Calculated properties

Crystal, Space group, System, Functional, Remark, Surface energy [J/m2], experimental value
Nb6AsP5, Imm2, "(010) surface, 5.0 Å film", PET-OMAD-S (machine-learned potential), -, 3.0, -
gamma′-Ni3Ga(111) slab, -, 8.1 Å thick, DFT (PBE), doubtful: it includes the strain energy of another functional's geometry, 1.6, -
orthorhombic WP2(010) slab, -, 11.2 Å thick, RPBE, doubtful: it includes the strain energy of another functional's geometry, 1.2, -
LiTiO2(001) slab, #141, 6.3 Å thick, DFT-LDA, doubtful: it includes the strain energy of another functional's geometry, 1.1, -
AlBN2(11-20) slab, #160, 5.7 Å thick, PET-OMAD-S (machine-learned potential), -, 0.9, -
stishovite (SiO2), -, "(001) face, 6.7 Å thick", MACE-MPA-0 (machine-learned potential), -, 2.7, SiO2 (phase not stated): mean surface energy = 0.307 J/m² (silica)
SiC(100) slab, #40, 8.6 Å thick, PET-OMat-S (machine-learned potential), -, 0.2, SiC (phase not stated): mean surface energy = 2.8 J/m² (ceramic)
TiSi, Cmmm, "(010) surface, 8.3 Å film", PW91, doubtful: it includes the strain energy of another functional's geometry, 1.1, -
W3Mo4(110) slab, #12, 4.3 Å thick, MACE-MPA-0 (machine-learned potential), -, 3.0, -
YVAl6(100) slab, #107, 6.0 Å thick, PET-OMat-S (machine-learned potential), -, 1.3, -
NaLi2H3(10-10) slab, #164, 10.5 Å thick, DFT-LDA, doubtful: it includes the strain energy of another functional's geometry, 0.9, -
In4AlP3Sb2(11-20) slab, #160, 4.3 Å thick, r2SCAN meta-GGA, doubtful: it includes the strain energy of another functional's geometry, 0.5, -
HfZrO4(010) slab, #11, 5.4 Å thick, SevenNet-l3i5+D3(BJ) (machine-learned potential), -, 1.8, -
anatase-type ZrO2(110) slab, -, 5.6 Å thick, DFT (PBEsol), -, 1.5, "ZrO2 (monoclinic, P21/c): mean surface energy = 1.9 J/m² (surface enthalpy, derived from experimental data)"
InGaSb2(11-20) slab, #156, 9.1 Å thick, DFT (PBE), -, 0.3, -
Fe2PtNi(110) slab, #47, 6.4 Å thick, EAM (force field), -, 2.1, -
TiNiSi2(001) slab, #59, 14.5 Å thick, DFT (PBEsol), -, 1.4, -
InGaAlAs3, P3m1, "(11-20) surface, 8.2 Å film", DFT-LDA, doubtful: it includes the strain energy of another functional's geometry, 0.7, -
Cd2ZnSeTe2, P3m1, "(11-20) surface, 4.4 Å film", PET-OMat-S (machine-learned potential), -, 0.2, -
rutile SnO2(001) slab, #136, 8.1 Å thick, rigid-ion Morse (force field), -, 2.6, -
Ag2S(100) slab, #63, 9.3 Å thick, PET-OMat-S+D3(BJ) (machine-learned potential), -, 0.6, -
TiNbP2, Imm2, "(100) surface, 9.9 Å film", MACE-MPA-0 (machine-learned potential), -, 2.3, -
TiNiGeV(100) slab, #31, 4.2 Å thick, optB88-vdW, -, 1.8, -
TaNb3, Fm-3m, "(110) surface, 9.3 Å film", PET-OMat-S (machine-learned potential), -, 2.0, -
MgTe(10-10) slab, #186, 7.9 Å thick, LAK, doubtful: it includes the strain energy of another functional's geometry, 0.5, -
alpha′-CoFe(110) slab, -, 8.0 Å thick, DFT (PBEsol), -, 2.7, -
Ni2Al5(100) slab, #12, 4.4 Å thick, PET-OMat-S (machine-learned potential), -, 1.1, -
Mg2SnZnO4(110) slab, #107, 8.7 Å thick, DFT (PBEsol), -, 0.2, -
brookite TiO2(010) slab, -, 13.8 Å thick, WC, doubtful: it includes the strain energy of another functional's geometry, 1.2, "TiO2 (brookite, Pbca): mean surface energy = 1 J/m² (calorimetry)"
TiSe(001) slab, #62, 9.3 Å thick, DFT (PBEsol), -, 1.3, -
Ga2AlAs2Sb(11-20) slab, #156, 6.2 Å thick, DFT (PBEsol), -, 0.7, -
HfTiO4(010) slab, #18, 5.1 Å thick, DFT (PBEsol), -, 1.2, -